Simulation summary

tetragonal Sr2MnNbO6 (strontium manganese niobium oxide) [I4/m] / PBEsol / reflectance R at λ = 589 nm: 17.86 % / real refractive index (589 nm): 2.459 / optical extinction coefficient at a wavelength of 589 nm: 0.095 / real refractive index (193 nm): 1.657 / optical extinction coefficient at a wavelength of 193 nm: 0.781
rhombohedral Ac2OH4 [R-3m] / PBEsol / formation energy from the elements: -1.2 eV/atom
CoGaGe [P4/nmm] / BLYP (remark: doubtful: it includes the strain energy of another functional's geometry) / formation energy from the elements: 0.1 eV/atom
monoclinic MgHg2S3 (magnesium mercury sulfide) [Cc], uniaxial strain ε = +1.2% along [010] / PBEsol / calculated direct gap Eg,dir: 0.584 eV
hexagonal Y3RuZn3Ge2 (yttrium ruthenium zinc germanide) [P-62m] / PET-MAD-S 1.6 (machine-learned potential) / bulk modulus B0: 80 GPa
orthorhombic intermetallic Co5PtAl6 [Cmmm] / LDA / magnetization M: 0.1 μB/atom
tetragonal intermetallic MnIr5Al4 [P4/mmm] / LDA / magnetization M: 0.4 μB/atom
LiZrRhGe [F-43m] / PBEsol / volume: 15 A^3/atom
rhombohedral AlIn6As6P [R3m] / PBEsol / volume: 27 A^3/atom
AgPO3 [R-3] / PBEsol (remark: without LO-TO splitting) / highest phonon wavenumber at q = 0 (without LO–TO splitting): 864 cm-1
orthorhombic intermetallic EuAu [Cmcm], under biaxial strain of +1.6% in the (001) plane, other dimensions fixed / PET-OMat-S (machine-learned potential) / strain energy per atom: 3.950 meV per atom / average of the two in-plane principal stresses (tension taken as positive): 1.406 GPa
TaWV2GeSi [Pm] / optB88-vdW / N(E) within ~0.4 eV of EF: 0.594 states/eV per atom
Sc2SbS [R-3m] / WC / N(E) within ~0.2 eV of EF: 0.488 states/eV per atom / Fermi-surface average of vF: 4.557 10⁵ m/s
rhombohedral AuVTe2 (gold vanadium telluride) [R-3m], pressurized to 15 GPa / SG4 / N(E) within ~0.2 eV of EF: 0.425 states/eV per atom
tetragonal intermetallic FeTi2Ga2 [P4/mbm], under biaxial strain of -3% in the (001) plane / PBEsol / calculated band gap: 0.0 eV
orthorhombic Na2FeC5N6H4O3 [Pnnm], under biaxial strain of -3% in the (001) plane / r²SCAN / wavenumber of the lowest-lying optical phonon at the Brillouin zone centre (negative if imaginary): 11.48 cm-1